{"compound": "bare Al(111) surface", "system": "surface Al atom (bonded to 7 Al, and to Cl and W of the adsorbate; 0.3 Å above the adsorbate-free surface's top heavy atom) beside the adsorbed product of the step WCl5 → WCl4* + Cl*, surface coverage 0.91 nm⁻²", "method": "RPBE ΔSCF on r²SCAN+rVV10 geometries", "remark": "its lab check passed, but had no case like this; the product may have lower forms", "binding energy of the Al 2p3/2 photoemission line (zero at the Fermi level, calibrated using one measured line) [eV]": 73.21, "Al 2p3/2 core-level shift with respect to the substrate line [eV]": 0.56}